Simulation summary

Within PET-OMAD-S (machine-learned potential), ordered Hg0.5Zn0.5Se (R3m, #160) is found to have a bulk modulus of 55 GPa.

tetragonal cesium superoxide (I4/mmm, #139) was studied in PET-OMAD-S (machine-learned potential), where its bulk modulus equals 25 GPa.

TiSi2C3 (I-4m2, #119) was studied in PBEsol, where its bulk modulus equals 200 GPa.

Within PBEsol, Cu2Ge (P4/nmm, #129) is found to have a bulk modulus of 126 GPa.